[DFT-PBEsol] Fe6CoPdNi2 [P4mm], +3% uniaxial strain along [100], other dimensions held: mean NN distance = 2.480 Å, shortest Co–X distance (X in the first shell) = 2.416 Å, largest Co–ligand distance in the first coordination shell = 2.719 Å
[DFT-PBE] orthorhombic CsCdF2I [Pmmm], at the lattice parameters of CsPbF2I: mean NN distance = 2.788 Å, mean distance d_avg of the 4 nearest atoms from the Cd site = 2.382 Å
[DFT-PBEsol] CoTi [P-3m1], on the lattice of CoAl: mean NN distance = 2.497 Å, mean distance d_avg of the 12 nearest atoms from the Ti site = 2.698 Å
[DFT-PBEsol] MnS [P63/mmc] (remark: not the ground state): mean NN distance = 2.325 Å, cell parameter a = 3.177 Å, mean distance d_avg of the 6 nearest atoms from the S site = 2.325 Å
[DFT-PBEsol] trigonal NbZrN2 [P3m1], +1.5% shear deformation between [0001] and [1-100]: mean NN distance = 2.034 Å, shortest N–X distance (X in the first shell) = 1.987 Å, largest N–ligand distance in the first coordination shell = 2.133 Å
[DFT-PBEsol] Sb2SeTe2, sheet, +0.8% biaxial strain in its plane: mean NN distance = 2.943 Å, geometric thickness (center to center of the outermost atoms) = 7.168 Å, shortest Te–X distance (X in the first shell) = 2.979 Å, largest Te–ligand distance in the first coordination shell = 3.137 Å
[DFT (r2SCAN)] Re2SSe3, sheet: mean NN distance = 2.445 Å, geometric thickness (center to center of the outermost atoms) = 3.498 Å, cell parameter a = 3.125 Å, lattice constant b = 5.900 Å, mean distance d_avg of the 6 nearest atoms from the Re site = 2.504 Å
[DFT-PBEsol] SnSb2Te4 [I-4m2], -3% uniaxial strain along [001], other dimensions held: mean NN distance = 2.994 Å, shortest Te–X distance (X in the first shell) = 2.945 Å, largest Te–ligand distance in the first coordination shell = 3.059 Å
[rev-vdW-DF2] monoclinic SnPbBr4 [P2/m], +5.4% shear deformation between [010] and [001]: mean NN distance = 3.011 Å, shortest Pb–X distance (X in the first shell) = 3.036 Å, largest Pb–ligand distance in the first coordination shell = 3.073 Å
[DFT-PBE] monoclinic Cd3In2GeO8 [Cm], under biaxial strain of +2.25% in the (001) plane, other dimensions fixed: mean NN distance = 2.091 Å, shortest O–X distance (X in the first shell) = 1.807 Å, largest O–ligand distance in the first coordination shell = 2.290 Å
[DFT-PBEsol] Co2PtNi [Pmmm], on the lattice of Co2PtPd: mean NN distance = 2.506 Å, mean distance d_avg of the 12 nearest atoms from the Ni site = 2.588 Å
[DFT-PBEsol] TiSi [Cmmm], +2.25% shear strain between [010] and [001]: mean NN distance = 2.616 Å, shortest Ti–X distance (X in the first shell) = 2.616 Å, largest Ti–ligand distance in the first coordination shell = 2.833 Å